Simulation summary

Q: What does RPBE//r²SCAN+rVV10 give for the reaction Br* + H* → HBr(g) (recombinative desorption) at two bonded surface atoms (Si-Br and C-H) on otherwise H-saturated 4H-SiC(11$\bar{2}$0) (1.07 nm² cell) (remark: r2SCAN+rVV10 missed its lab check on barriers; the saddle may be that of another motion)?
A: The E$_a$ is 3.35 eV, the E$_a$,rev (from adsorbed products) is 0.01 eV and the effective energy barrier including the desorption step (largest climb from any state to any later state) is 3.35 eV.

Q: What does optB88-vdW on rev-vdW-DF2 geometries give for an ordered monolayer of the thiol C6H6S (R-SH → RS* + H*, R = phenyl, H* on a surface anion) on bare α-Al$_2$O$_3$(0001) slab (3.41 molecules per nm², 2 per cell) (remark: not checked against measurements)?
A: The reaction energy per molecule relative to the uncoated surface and gas-phase molecules (negative = favorable) is -2.12 eV.

Task: estimate the r²SCAN-D4//ωB97X-D3(BJ) result for the gas-phase dissociative electron attachment e⁻ + IrCp(NCMe) → IrCp⁻ + MeCN (NCMe: acetonitrile) (remark: not checked against measurements).
Answer: thermochemical threshold E$_{th}$(0 K) 0.80 eV

Q: What does r²SCAN-D4/SMD//B3LYP-D4 with no outer waters and a literature proton hydration energy give for the aqueous half-reaction [Co(OH)(H2O)5]²⁺ + e⁻ ⇌ [Co(OH)(H2O)5]⁺ (remark: the same calculation in ωB97M-V/SMD missed its lab check; the method's mean absolute error on like measurements is 0.26 V)?
A: The standard electrode potential vs SHE is 1.17 V.